First-principles data

Q: What does rev-vdW-DF2 give for MoO(PhEt) adsorbed on Mo(110) (PhEt: ethylbenzene)?
A: The minimum Mo(ads)-Mo(surf) bond distance is 2.43 Å, the nearest surface Mo distance from adsorbate C is 2.16 Å, the nearest surface Mo distance from adsorbate O is 2.10 Å, the largest C-C bond length inside the adsorbate is 1.53 Å, the d(Mo–C) in the adsorbate is 2.40 Å and the d(Mo–H) in the adsorbate is 2.03 Å.

Q: What does rev-vdW-DF2 give for Mo((CH3)3CN)2(HN(CH3)2)(NH2) adsorbed on Mo/N-terminated β-Mo2N(001) (remark: the program warned about an electronic state)?
A: The minimum Mo(ads)-Mo(surf) bond distance is 2.74 Å, the nearest surface Mo distance from adsorbate N is 2.00 Å, the r(C–C) within the adsorbate is 1.54 Å, the longest Mo–N bond in the adsorbed species is 2.36 Å and the longest C–N bond in the adsorbed species is 1.48 Å.